DFT results

formula, space group, case, theory, result
CdMgHg2STe3, Pm, -, r²SCAN+D4, transverse speed of sound in a polycrystal 1.486 km/s; elastic Debye temperature 157.0 K
ZrNbCN (110) surface, P4/mmm, 6.9 Å film, PBE, surface energy 1.30 J/m2
CaPb3I8, P-3m1, -, r²SCAN+rVV10, elastic constant C44 6.27 GPa; highest zone-centre vibration of the computed cell 176.8 cm⁻¹; energy of mixing from PbI2 and CaI2 in the P-3m1 structure -0.008 meV/atom; Poisson's ratio (Hill average) 0.281
AuCuSn2, P3m1, "neutral Cu-on-Sn antisite (site 4 of 6), 36-atom cell", r²SCAN, mean outward shift of the defect site's first shell of neighbours -0.055 Å; largest shift of a host atom 0.111 Å